YBiAl₂O₆ (Pmc2₁)
functional: DFT-r2SCAN
G-modulus: 114 GPa
E: 287 GPa

half-Heusler TiCoSb
functional: r2SCAN's bands fitted to HSE06's (with spin-orbit coupling)
band-gap energy of the bands employed, from HSE06 with spin-orbit coupling (SOC): 1.40 eV